| Formula | System | Functional | Remark | Result |
|---|---|---|---|---|
| bare Ru(0001) | RuO4 adsorbed on a full inhibitor layer of diethyl sulfide (bound by Et2S → C2H5S* + C2H5*; 2.5 per nm²), 1.57 nm² cell | transition-state theory on r²SCAN+rVV10 | not checked against measurements; the adsorbed precursor has a lower state, perhaps behind a barrier; the inhibitors move aside, over an unknown barrier; with estimated vibrations | log10 A (s⁻¹), molecular desorption, 250 °C 17.7 |
| bare (100) face of TiN | H2 adsorbed on a full inhibitor layer of N,N-dimethylaniline (bound by PhNMe2 → C8H10N* + ½ H2; 2.2 per nm²), 1.78 nm² surface unit cell | transition-state theory on r²SCAN+rVV10 | this method missed its lab check on layers' densities and losses | log10 A (s⁻¹), molecular desorption, 250 °C 12.7; log10 of the rate coefficient for molecular desorption in s⁻¹ at 150 °C 12.8; log10 of the rate coefficient for molecular desorption in s⁻¹ at 250 °C 12.8; log10 of the rate coefficient for molecular desorption in s⁻¹ at 350 °C 12.7; log10 of the rate coefficient for molecular desorption in s⁻¹ at 450 °C 12.7 |
| model SiOCH surface (methylated a-SiO2, 2.8 Si-CH3 and 1.4 OH per nm²) bearing O-WCl4* formed from O-H* and WCl5 with release of HCl | H2 adsorbed, 1.45 nm² surface unit cell | transition-state theory on r²SCAN+rVV10 | not checked against measurements; one patch of a glass that a learned potential made; the reference surface relaxed to a lower form; the slab may have a lower form | log10 A (s⁻¹), molecular desorption, 250 °C 11.5; log10 of the rate coefficient for molecular desorption in s⁻¹ at 150 °C 12.3; log10 of the rate coefficient for molecular desorption in s⁻¹ at 250 °C 12.1; log10 of the rate coefficient for molecular desorption in s⁻¹ at 350 °C 12.0; log10 of the rate coefficient for molecular desorption in s⁻¹ at 450 °C 11.9 |
| Si(100)-(2×1), with one H on each dimer atom, carrying the product of Si-H* + Ru(tmm)(CO)3 → Si-Ru(CO)3(tmm·H)* | H2 adsorbed, 1.18 nm² surface unit cell | transition-state theory on r²SCAN+rVV10 | not checked against measurements; the precursor's own reaction is doubtful | log10 A (s⁻¹), molecular desorption, 250 °C 11.8; log10 of the rate coefficient for molecular desorption in s⁻¹ at 150 °C 12.4; log10 of the rate coefficient for molecular desorption in s⁻¹ at 250 °C 12.3; log10 of the rate coefficient for molecular desorption in s⁻¹ at 350 °C 12.2; log10 of the rate coefficient for molecular desorption in s⁻¹ at 450 °C 12.1 |